Simulation summary

With LDA, we obtain for rock-salt GaN co-doped with 25 at.% Zn and 12.5 at.% Nb (cation basis) (fully relaxed Ga30Zn12Nb6N48 supercell, one special quasi-random structure) (remark: the same calculation in r2SCAN+rVV10 missed its lab check) an energy relative to the wurtzite phase of 568.0 meV per formula unit.

With ωB97M(2)//PBE0-D3(BJ), we obtain for the gas-phase reaction Ti(NMe2)3(OEt) → Ti(NMe2)2(OEt) + NMe2 (remark: not checked against measurements) a bond dissociation enthalpy at 298 K of 332.6 kJ/mol.

With r²SCAN, we obtain for a complex of an O vacancy defect and Sn at the Hf position (VO–SnHf) in monoclinic hafnium dioxide in No. 14 (on O bonded to 3 Hf at 2.08 Å on average, magnetization 1 μB per cell at charge +1 and 0 μB per cell at charge 0) (remark: one charge is never the lowest (negative U); the host also self-traps holes; such barriers missed their lab check, and real ones can be far lower) a classical capture barrier from the configuration-coordinate curves (hole capture at charge 0) of 0.13 eV and a Marcus capture barrier (hole capture at charge 0) of 0.10 eV.

Calculations on N2H4 on the (111) surface of platinum with detailed balance with unit sticking on optB88-vdW//rev-vdW-DF2 (remark: the same calculation in rev-vdW-DF2 missed its lab check on binding energies) yield a log10 of the desorption rate constant in s⁻¹ (200 °C) of 1.1, a log10 of the desorption rate constant in s⁻¹ (300 °C) of 3.7 and a log10 of the desorption rate constant in s⁻¹ (400 °C) of 5.5.